{"compound": "HfGeO4 (hafnium germanate)", "space_group": "Cmmm", "system": "at 10 GPa", "method": "HSE06+BSE", "refractive index at 589 nm with excitons": 2.065}
{"compound": "Ba2MgTeO6", "space_group": "C2/m", "system": "on the lattice of Sr2MgTeO6", "method": "HSE06+BSE", "refractive index at 589 nm with excitons": 1.997}
{"compound": "I3 K2 Na1", "space_group": "P-3m1", "method": "HSE06+BSE", "refractive index at 589 nm with excitons": 1.992}
{"compound": "Au1 Lu1 O2", "space_group": "R-3m", "method": "HSE06+BSE", "refractive index at 589 nm with excitons": 2.562}
{"compound": "Cs1 Li2 Rb1 S2", "space_group": "P4mm", "method": "HSE06+BSE", "refractive index at 589 nm with excitons": 2.242}
{"compound": "normal spinel magnesium aluminium oxide", "system": "-1.5% uniaxial strain along [111]", "method": "HSE06+BSE", "refractive index at 589 nm with excitons": 1.773, "measured": "unstrained MgAl2O4 (spinel, Fd-3m): refractive index = 1.718 (isotropic)"}
{"compound": "Mg1 O2 Zn1", "space_group": "P4/nmm", "system": "-3% biaxial strain in the (001) plane, other dimensions held", "method": "HSE06+BSE", "refractive index at 589 nm with excitons": 1.949}
{"compound": "α-trisilicon tetranitride", "space_group": "P31c", "method": "HSE06+BSE", "refractive index at 589 nm with excitons": 2.100, "measured": "refractive index = 2.1 (α, single crystal)"}
{"compound": "HfZrO4 (hafnium zirconate)", "space_group": "Pmn2_1", "system": "+1.5% uniaxial strain along [100]", "method": "HSE06+BSE", "refractive index at 589 nm with excitons": 2.418}
{"compound": "Ba1 Ca2 I8 Sr1", "space_group": "Immm", "method": "HSE06+BSE", "refractive index at 589 nm with excitons": 2.096}
{"compound": "α-quartz germanium(IV) oxide", "system": "+1.6% uniaxial strain along [1-100]", "method": "HSE06+BSE", "refractive index at 589 nm with excitons": 1.841, "measured": "unstrained GeO2 (quartz, P3121): refractive index = 1.735"}
{"compound": "Mg5 O6 Zn1", "space_group": "P4/mmm", "system": "+2% biaxial strain in the (001) plane", "method": "HSE06+BSE", "refractive index at 589 nm with excitons": 1.877}
{"compound": "KHBr2", "space_group": "I4/mcm", "method": "HSE06+BSE", "refractive index at 589 nm with excitons": 1.931}
{"compound": "Mg2 O3 Zn1", "space_group": "P-6m2", "system": "+2% biaxial strain in the (0001) plane", "method": "G0W0+BSE", "refractive index at 589 nm with excitons": 1.851}
{"compound": "CsRbAl2S4", "space_group": "C2", "method": "HSE06+BSE", "refractive index at 589 nm with excitons": 2.057}
{"compound": "Fr1 I2 K1", "space_group": "R-3m", "system": "+3% biaxial strain in the (0001) plane", "method": "HSE06+BSE", "refractive index at 589 nm with excitons": 1.934}
{"compound": "Al4 Ga1 N5", "space_group": "I4/m", "system": "at 4 GPa", "method": "HSE06+BSE", "refractive index at 589 nm with excitons": 2.329}
{"compound": "GaAsO4 (gallium(III) arsenate)", "space_group": "I4_1/amd", "method": "HSE06+BSE", "refractive index at 589 nm with excitons": 2.010}
{"compound": "6H-carborundum", "system": "+1% biaxial strain in the (10-10) plane", "method": "HSE06+BSE", "refractive index at 589 nm with excitons": 2.671, "measured": "unstrained SiC (α, 6H, P63mc): refractive index = 2.67"}
{"compound": "YInO3 (yttrium indate)", "space_group": "R3c", "method": "HSE06+BSE", "refractive index at 589 nm with excitons": 2.098}
{"compound": "Ca3 O8 Ta2", "space_group": "R-3m", "method": "HSE06+BSE", "refractive index at 589 nm with excitons": 1.968}
{"compound": "SrTe (strontium monotelluride)", "space_group": "P6_3/mmc", "method": "G0W0+BSE", "refractive index at 589 nm with excitons": 2.497, "measured": "SrTe (Fm-3m): refractive index = 2.408 (at 589 nm)"}
{"compound": "Ge1 Lu2 Mg1 O6", "space_group": "R3", "method": "HSE06+BSE", "refractive index at 589 nm with excitons": 2.045}
{"compound": "RbMgCl3", "space_group": "Pm-3m", "method": "HSE06+BSE", "refractive index at 589 nm with excitons": 1.825}